crystal & space group & case & functional & remark & result \\
\hline
tungsten trioxide & P-3c1, trigonal & - & DFT (r2SCAN) & - & modulus of rigidity 39 GPa; Young modulus 107 GPa \\
HgCu2GeSe2S2 & C2, monoclinic & - & the study of doping limits (r2SCAN, against HSE06's band edges) & - & CBM energy minus n-type Fermi-level pinning energy 0.12 eV; p-type pinning level E_pin − E_VBM 0.02 eV \\
cuprous aluminum tetrachloride & I-4, tetragonal & H interstitial defect (H(i)) & the study of a defect in DD-RSH-CAM (with r2SCAN's lattice and size correction) & - & donor level below the CBM (DD-RSH-CAM) 4.41 eV; acceptor charge transition level (CTL) of the defect above EV in DD-RSH-CAM 4.82 eV; DD-RSH-CAM energy separation between the deepest defect level and the nearer of the VBM and CBM 3.27 eV; E_f(H_i⁺) at the VBM (DD-RSH-CAM, relative to H2 gas) -1.36 eV \\
FeTaSb7B7F64 & Pm, monoclinic & - & r2SCAN+rVV10 & - & bulk modulus K 17 GPa \\
Cu5Ni2Zr2 & C2/m, monoclinic & - & DFT (r2SCAN) & - & orientationally averaged coefficient of linear thermal expansion αL at room temperature from fully quasiharmonic r²SCAN calculations 12.3 10⁻⁶/K; absolute ratio of negative- to positive-Grüneisen mode contributions to thermal expansion at room temperature, calculated with r²SCAN 0.00 % \\
GaSi23 & Pm-3n, cubic & - & DFT (r2SCAN) & - & total magnetic moment per atom 0.00 μ_B/atom \\
NiB32As32 & P-43m, cubic & - & DFT (r2SCAN) & - & volume 13.6 Å3/atom \\
Sn5Zn12Si7N24 & P1, triclinic & - & hybrid DFT (HSE06) & - & computed SOC-corrected band gap 3.16 eV \\
In2PtCa & Cmcm, orthorhombic & neutral In vacancy (V(In)), In-rich & DFT (r2SCAN) & - & E_form 1.80 eV \\
La5NaSi12O2N20 & P4, tetragonal & - & hybrid DFT (HSE06) & - & computed electronic band gap 4.39 eV \\
Cu16Mg6Si7 & Fm-3m, cubic & - & DFT (PBEsol) & - & formation enthalpy -0.22 eV/atom \\
Al3V2C & P63/mmc, hexagonal & face: (0 0 1) & r2SCAN+rVV10, with faces that a learned potential relaxed and DFT didn't & - & energy of formation of a 5 nm nanocrystal based on surface slabs optimised with an ML potential instead of DFT -0.173 eV/atom \\
NiCu16Ca7O32 & C2, monoclinic & - & r2SCAN+U & - & formation enthalpy -1.38 eV/atom \\
GaPdLa & Pnma, orthorhombic & - & DFT (r2SCAN) & - & computed electronic band gap 0.00 eV \\
K2PbSnI2Cl4 & P21/c & (10-1) surface & r2SCAN+rVV10 & - & E_surf 0.25 J m-2 \\
spinel GeSi2N4 & - & - & DFT (r2SCAN) & - & total magnetic moment per atom 0.00 μ_B/atom \\
Sc3Hf2TiC4 & P-3m1 & - & DFT (r2SCAN) & - & D_calc 6.53 g/cm³; decomposition energy ΔEd (compound minus competing phases) 29 meV per atom; E_coh per atom 6.79 eV/atom; N(EF) 0.34 per eV per atom \\
RhEr3B4 & P-6m2, hexagonal & - & DFT (r2SCAN) & - & volume 13.6 Å3/atom \\
Sb3O4F7 & P21/m, monoclinic & - & r2SCAN+rVV10 & - & D_calc 5.26 g/cm³; decomposition energy ΔEd (compound minus competing phases) 21 meV per atom; E_coh per atom 3.90 eV/atom \\
half-Heusler NiZrGe & - & (311) surface, no spin & r2SCAN+rVV10 & may be polar & E_surf 2.57 J m-2 \\
ThBi24Pb3Te24S4 & R3m, rhombohedral & - & DFT (r2SCAN) & - & volume 35.0 Å3/atom \\
KVO3·H2O & Pnma & - & DFT (r2SCAN) & - & total magnetic moment per atom 0.00 μ_B/atom \\
V2TiC3 & C2/m, monoclinic & - & DFT (r2SCAN) & - & volume 9.3 Å3/atom \\
Pd2Gd2O7 & Imma, orthorhombic & neutral O vacancy (V(O)), O-rich & DFT (r2SCAN) & - & E_form 2.00 eV \\